Simulation summary

pristine wurtzite ZnO(10-10), C atom (in C2H5S; bonded to 2 H, C and S) of reacted EtSH (split into C2H5S (on Zn) and H (on O)), 0.75 nm⁻² coverage by PBEsol ΔSCF on r2SCAN+rVV10 geometries (remark: its lab check passed, but had no case like this; other products may be lower) => C 1s BE (vs. E_vac of the adsorbate-free surface, one-point calibration to experiment) 290.30 eV